Computed values

PET-OMAD-S (machine-learned potential) gives a neutral Bi interstitial in In2BiTe (R-3m) (28-atom cell, from the pure elements) a ΔE_f of 0.97 eV.